{"formula": "Al4NiCaGe2", "sg": "R-3m, No. 166", "xc": "DFT-r2SCAN", "total magnetic moment per atom [μB per atom]": 0.00}
{"formula": "KBa2Sb2O7", "sg": "I4/mmm", "xc": "DFT-r2SCAN", "total magnetic moment per atom [μB per atom]": 0.00}
{"formula": "CaLaGa4", "sg": "P6/mmm", "xc": "vdW-DF-cx", "total magnetic moment per atom [μB per atom]": 0.00}
{"formula": "LiYCd2Te4", "sg": "P-3m1", "xc": "r2SCAN+rVV10", "total magnetic moment per atom [μB per atom]": 0.00}